CsCl-type CsI (space group Pm-3m), (110) surface, 13.2 Å film by DFT-PBE -> mean distance to the nearest neighbour 3.986 Å, distance between the film's outermost nuclei 9.880 Å, shortest distance between two atoms 3.964 Å
Sn2MoWO10 (space group Pm) by B3LYP -> calculated band gap 2.97 eV
W3Se5S, Br_Se (site 2 of 3) in a sheet, 1 in 20 by DFT-HSE06 -> net spin moment of the cell 1 μB, largest spin moment on one atom 0.132 μB
zinc telluride (ZnTe) (space group R3m), Cl_Te, under +2% of biaxial strain in the (111) plane, 6.25% Cl by DFT-PBE -> calculated widest gap near the Fermi level 0.831 eV, calculated gap between filled and empty levels 0.000 eV [experiment: undoped ZnTe (F-43m): band gap = 2.26 eV (bulk)]
(100) monoclinic scandium(III) oxide surface, 10.8 Å film by PET-MAD-S 1.6 (machine-learned potential) -> surface energy 1.36 J/m2
Hf2SSeTe2 (space group Cm), V_S (q = 0) (site 1 of 2), 24-atom cell by DFT-PBE -> density of states within about 0.4 eV of the Fermi level 0.384 states/eV per atom
Hf-Zr compound Hf3Zr (space group P-6m2) by DFT-PBE -> elastic Debye temperature 250.1 K
WMoN2 (space group P63/mmc), Ti substituting for W, 1 in 8 by DFT-PBE -> lattice constant a 2.857 Å, lattice constant c 11.49 Å, mean distance from the doped site to its 6 nearest neighbours 2.199 Å, change in volume per atom -0.406 %
TaTi3Si3Ge (space group Pmm2), Si_Ti (q = 0) (site 3 of 3), 32-atom cell, from the pure elements by DFT-r2SCAN -> formation energy 1.66 eV
Ca6Ge2SO (space group C2/m) by DFT-PBEsol -> electron effective mass 0.21 m_e
Ga3AlN4 (gallium aluminum nitride) (space group Pm) by DFT-PBE -> elastic Debye temperature 661.3 K
VMoC (vanadium molybdenum carbide) (space group I-4m2), (100) surface plane, 8.3 Å film by DFT-PBEsol -> surface energy 2.48 J/m2